First-principles data

Formula	Case	Method	Remark	Thermodynamic energy threshold E_thr at 0 K [eV]
reaction FeH₂(CO)₂(g) + e⁻ → FeH(CO)₂⁺(g) + H⁻(g) + e⁻	-	CCSD(T)//ωB97X-D3(BJ)	not checked against measurements; some of this molecule's thresholds have a large triples correction; a ground state's spin is unsure; a structure keeps a stray imaginary mode	9.19
reaction CoF₃(g) + e⁻ → CoF₂⁺(g) + F⁻(g) + e⁻	-	ωB97M-V//ωB97X-D3(BJ)	not checked against measurements	10.82
gas-phase ion-pair formation e⁻ + As(OEt) → As⁻ + OEt⁺ (rearranged) + e⁻	-	r²SCAN-D4//ωB97X-D3(BJ)	not checked against measurements	8.23
the gas-phase dissociative electron attachment e⁻ + WOF4 → WOF3 + F⁻	-	PBE0-D3(BJ)//ωB97X-D3(BJ)	not checked against measurements	2.23
the gas-phase dissociative electron attachment e⁻ + RhF(CO)2 → Rh(CO)2⁻ + F	-	PBE0-D3(BJ)//ωB97X-D3(BJ)	not checked against measurements	2.29
PtCl₂(CO)⁺ + CO + 2e⁻ channel in electron ionization of gas-phase PtCl₂(CO)₂	-	r²SCAN-D4//ωB97X-D3(BJ)	not checked against measurements	11.55
the gas-phase dissociative electron attachment e⁻ + GaMe(OEt) → Ga(OEt) + CH3⁻	-	B2GP-PLYP-D3(BJ)//ωB97X-D3(BJ)	not checked against measurements	0.91
gas-phase dissociative ionization e⁻ + GaBr3(thf) → GaBr3⁺ + THF + 2 e⁻	thf: tetrahydrofuran	B2GP-PLYP-D3(BJ)//ωB97X-D3(BJ)	not checked against measurements	11.58
gas-phase ion-pair formation e⁻ + SbHMe2 → SbHMe⁺ + CH3⁻ + e⁻	-	CCSD(T)//ωB97X-D3(BJ)	not checked against measurements	10.36
the gas-phase ion-pair formation e⁻ + Al(OAc) → Al⁺ + OAc⁻ + e⁻	-	PBE0-D3(BJ)//ωB97X-D3(BJ)	not checked against measurements	8.19
gas-phase ion-pair formation e⁻ + MoCp(OH) → Mo(OH)⁺ + Cp⁻ + e⁻	-	PBE0-D3(BJ)//ωB97X-D3(BJ)	not checked against measurements	9.80
gas-phase dissociative ionization e⁻ + HfCp2H2 → HfCpH2⁺ + Cp + 2 e⁻	-	ωB97M-V//ωB97X-D3(BJ)	not checked against measurements	11.24
NbO(NH₂)⁺ + NH₂ + 2e⁻ channel in electron ionization of gas-phase NbO(NH₂)₂	-	r²SCAN-D4//ωB97X-D3(BJ)	not checked against measurements	11.25
electron-attachment-induced dissociation of gaseous BS into S⁻ and a neutral boron atom	-	PBE0-D3(BJ)//ωB97X-D3(BJ)	not checked against measurements	3.84
dissociative ionization of gaseous InClI into InCl + I⁺ + 2 e⁻ by electron impact	-	B2GP-PLYP-D3(BJ)//ωB97X-D3(BJ)	not checked against measurements	11.11
gas-phase dissociative ionization e⁻ + SiF2(NHtBu) → SiF2 + NHtBu⁺ (rearranged) + 2 e⁻	-	B2GP-PLYP-D3(BJ)//ωB97X-D3(BJ)	not checked against measurements	7.31
the gas-phase ion-pair formation e⁻ + Nb(O)H → NbH⁺ + O⁻ + e⁻	-	ωB97M-V//ωB97X-D3(BJ)	not checked against measurements; unsure, as CCSD(T) disagrees	12.94
the gas-phase dissociative ionization e⁻ + Zr(NH2)2(NMe2)2 → Zr(NH2)(NMe2)2 + NH2⁺ + 2 e⁻	-	r²SCAN-D4//ωB97X-D3(BJ)	not checked against measurements	15.09
NbBr₃⁺ formation from gas-phase NbOBr₃ (e⁻ + NbOBr₃ → NbBr₃⁺ + O + 2e⁻)	-	r²SCAN-D4//ωB97X-D3(BJ)	not checked against measurements	15.26
the gas-phase dissociative electron attachment e⁻ + 1,4-C6H4F2 → C6H3F2⁻ (SMILES Fc1[c]cc(F)cc1) + H	parent molecule: 1,4-difluorobenzene	PBE0-D3(BJ)//ωB97X-D3(BJ)	not checked against measurements	2.96
gas-phase dissociative electron attachment e⁻ + InMe2(nBu) → InMe(nBu) + CH3⁻	-	ωB97M-V//ωB97X-D3(BJ)	not checked against measurements	2.70
gas-phase dissociative ionization e⁻ + GaMe2(Me-amd) → GaMe2 + Me-amd⁺ (rearranged) + 2 e⁻	Me-amd: N,N'-dimethylacetamidinato	B2GP-PLYP-D3(BJ)//ωB97X-D3(BJ)	not checked against measurements	12.44
dissociative electron attachment to gas-phase PtF₆ yielding F⁻ and PtF₅	-	B2GP-PLYP-D3(BJ)//ωB97X-D3(BJ)	not checked against measurements	-1.13
the gas-phase dissociative electron attachment e⁻ + GaMe(CF3) → Ga(CF3) + CH3⁻	-	B2GP-PLYP-D3(BJ)//ωB97X-D3(BJ)	not checked against measurements	1.33
gas-phase dissociative electron attachment e⁻ + LaCl2(OiPr) → LaCl(OiPr)⁻ + Cl	-	ωB97M-V//ωB97X-D3(BJ)	not checked against measurements	4.45
the gas-phase dissociative electron attachment e⁻ + GeH2(PMe3) → GeH2⁻ + PMe3	-	B2GP-PLYP-D3(BJ)//ωB97X-D3(BJ)	not checked against measurements	0.51
gas-phase dissociative electron attachment e⁻ + PdCp(allyl) → Pd(allyl) + Cp⁻	-	r²SCAN-D4//ωB97X-D3(BJ)	not checked against measurements	1.56
gas-phase dissociative electron attachment e⁻ + MoO2Cl(OiPr) → MoO2(OiPr) + Cl⁻	-	ωB97M-V//ωB97X-D3(BJ)	not checked against measurements	0.64
gas-phase reaction e + PbI₄ → PbI₃⁺ + I + 2e with rearrangement of the fragment ion	-	CCSD(T)//ωB97X-D3(BJ)	not checked against measurements	9.22
gas-phase dissociative ionization e⁻ + Hf(NMe2)(OH) → Hf(OH)⁺ + NMe2 + 2 e⁻	-	PBE0-D3(BJ)//ωB97X-D3(BJ)	not checked against measurements	10.23
reaction NbO(OH)(g) + e⁻ → Nb(OH)⁺(g) + O⁻(g) + e⁻	-	PBE0-D3(BJ)//ωB97X-D3(BJ)	not checked against measurements	12.48
gas-phase ion-pair formation e⁻ + InMe(NMe3) → In(NMe3)⁺ + CH3⁻ + e⁻	-	CCSD(T)//ωB97X-D3(BJ)	not checked against measurements	6.98